Crystal; Space group; Case; Method; Remark; Result; expt.
monoclinic La₂KRbTe₄; C2/m; -; PBE; -; "harmonic average of the effective mass of holes over crystal directions 0.503 mₑ; shear modulus (VRH average) 13.91 GPa; Hill Young's modulus EH 35.04 GPa; Poisson's ratio from the Hill-averaged bulk and shear moduli 0.260; polycrystalline longitudinal sound velocity 3.036 km s⁻¹"; -
tetragonal MgNa₄Te₂BrCl; I4mm; -; PBE; -; "harmonic average of the effective mass of holes over crystal directions 0.536 mₑ; shear modulus (VRH average) 11.79 GPa; Hill Young's modulus EH 29.33 GPa; highest Gamma-point phonon wavenumber of the calculated cell 265.9 cm⁻¹"; -
tetragonal ordered Na₀.₅Li₀.₅H; P4/mmm; -; PBE; -; "harmonic average of the effective mass of holes over crystal directions 0.701 mₑ; highest Gamma-point phonon wavenumber of the calculated cell 1008 cm⁻¹; ΔH_mix relative to NaH (Fm3̄m) and LiH (Fm3̄m) 66.96 meV atom⁻¹"; -
monoclinic Sn₂HfS₆; C2/m; isolated sheet, layer number N = 1; PBE+D3(BJ); -; harmonic average of the effective mass of holes over crystal directions 0.377 mₑ; -
BiSb3Se2Te4; Pm; -; rSCAN; -; harmonic average of the effective mass of holes over crystal directions 0.073 mₑ; -
monoclinic Bi₃SbTe₆; Cm; isolated sheet, layer number N = 1; rVV10; -; harmonic average of the effective mass of holes over crystal directions 0.467 mₑ; -
orthorhombic TiNiO₂Br₂; Pmm2; -; LDA+U; doubtful; harmonic average of the effective mass of holes over crystal directions 0.784 mₑ; -
orthorhombic SnHfS₄; Imma; -; PBEsol; -; harmonic average of the effective mass of holes over crystal directions 0.322 mₑ; -
Zn5Se4Te; R3m; -; LDA; -; "harmonic average of the effective mass of holes over crystal directions 0.237 mₑ; shear modulus (VRH average) 29.38 GPa; Hill Young's modulus EH 76.94 GPa; elastic constant C11 114.3 GPa; elastic constant C12 47.09 GPa"; -
tetragonal PbCsBr₂Cl; P4/mmm; -; PBE; -; "harmonic average of the effective mass of holes over crystal directions 0.195 mₑ; shear modulus (VRH average) 8.40 GPa; Hill Young's modulus EH 22.05 GPa; highest Gamma-point phonon wavenumber of the calculated cell 98.96 cm⁻¹; Poisson's ratio from the Hill-averaged bulk and shear moduli 0.313; polycrystalline longitudinal sound velocity 2.683 km s⁻¹"; -
monoclinic lead metavanadate (PbV₂O₆); C2/m; -; LDA; doubtful; harmonic average of the effective mass of holes over crystal directions 3.236 mₑ; -
KH2P; P21/m; -; PBEsol; -; harmonic average of the effective mass of holes over crystal directions 0.686 mₑ; -
rhombohedral Zn₃HgMgS₅; R3m; -; LDA; -; harmonic average of the effective mass of holes over crystal directions 0.405 mₑ; -
monoclinic In₃Al₂P₃Sb₂; Cm; -; PBE; doubtful; harmonic average of the effective mass of holes over crystal directions 0.295 mₑ; -
triclinic InScGeSiO₇; P1; -; PBEsol; -; "harmonic average of the effective mass of holes over crystal directions 2.012 mₑ; ΔH_mix relative to In₂GeSiO₇ (Cm) and Sc₂GeSiO₇ (Cm) 2.442 meV atom⁻¹"; -
cubic ordered Cs₀.₂₅Rb₀.₇₅H; Pm3̄m; -; PBEsol; -; "harmonic average of the effective mass of holes over crystal directions 0.721 mₑ; shear modulus (VRH average) 8.49 GPa; Hill Young's modulus EH 20.52 GPa; highest Gamma-point phonon wavenumber of the calculated cell 594.3 cm⁻¹; ΔH_mix relative to RbH (Fm3̄m) and CsH (Fm3̄m) 9.308 meV atom⁻¹; Poisson's ratio from the Hill-averaged bulk and shear moduli 0.208"; -
monoclinic GaAlIn₂N₄; Pm; -; GLLB-SC; -; harmonic average of the effective mass of holes over crystal directions 0.472 mₑ; -
orthorhombic SnHf₂SiO₈; Immm; -; SCAN; -; harmonic average of the effective mass of holes over crystal directions 1.629 mₑ; -
Bi2InSbS2Te4; Pm; sheet, 3 layers; LDA; doubtful: the gap is so narrow that the bands may be inverted; harmonic average of the effective mass of holes over crystal directions 0.323 mₑ; -
trigonal Al₂InP₂As; P3m1; -; LDA; -; harmonic average of the effective mass of holes over crystal directions 0.236 mₑ; -
monoclinic GaAlCdS₄; C2; -; r2SCAN; doubtful; harmonic average of the effective mass of holes over crystal directions 0.710 mₑ; -
monoclinic ordered SnS₀.₇₅Se₁.₂₅; Pm; isolated sheet, layer number N = 1; PBE+D3(BJ); -; harmonic average of the effective mass of holes over crystal directions 0.343 mₑ; -
WMoO6; Pmn21; -; r2SCAN; -; harmonic average of the effective mass of holes over crystal directions 1.786 mₑ; -
Si3Ge3N8; R-3m; -; r2SCAN; -; "harmonic average of the effective mass of holes over crystal directions 0.803 mₑ; ΔH_mix relative to Si₃N₄ (Fd3̄m) and Ge₃N₄ (Fd3̄m) -13.75 meV atom⁻¹"; -
monoclinic magnesium metasilicate (MgSiO₃); C2/m; -; PBEsol; -; "harmonic average of the effective mass of holes over crystal directions 2.563 mₑ; shear modulus (VRH average) 84.71 GPa; Hill Young's modulus EH 210.6 GPa; Poisson's ratio from the Hill-averaged bulk and shear moduli 0.243; polycrystalline longitudinal sound velocity 8.662 km s⁻¹"; "MgSiO3 (enstatite, Pbca): Poisson's ratio 0.22; MgSiO3 (perovskite (GdFeO3 type), Pnma): shear modulus 184.2 GPa (Hill average); MgSiO3 (perovskite, Pnma): longitudinal speed of sound 11.04 km/s (298 K, Brillouin scattering); MgSiO3 (phase not stated): Young's modulus 90 GPa (ceramic)"
orthorhombic ordered Cd₀.₇₅Zn₀.₂₅Se; Pmm2; -; PBE; -; "harmonic average of the effective mass of holes over crystal directions 0.158 mₑ; shear modulus (VRH average) 17.29 GPa; Hill Young's modulus EH 46.21 GPa"; -
ScAl3O6; R3; -; PBEsol; doubtful; harmonic average of the effective mass of holes over crystal directions 1.023 mₑ; -
monoclinic PtSn₂SSe₅; Cm; -; PBE+D3(BJ); -; harmonic average of the effective mass of holes over crystal directions 0.225 mₑ; -
InGaN2; Cm; -; PBE+D3(BJ); -; harmonic average of the effective mass of holes over crystal directions 0.165 mₑ; -
monoclinic Sn₂HfGeO₈; P2/m; -; PBEsol; -; "harmonic average of the effective mass of holes over crystal directions 1.600 mₑ; ΔH_mix relative to HfSn₃O₈ (P2/m) and HfGe₃O₈ (P2/m) 16.03 meV atom⁻¹"; -
tetragonal Ti₄La₂LiNaO₁₂; I4/mmm; -; PBEsol; doubtful; harmonic average of the effective mass of holes over crystal directions 1.204 mₑ; -
monoclinic AlGaYN₃; Cm; -; PBE; -; harmonic average of the effective mass of holes over crystal directions 3.211 mₑ; -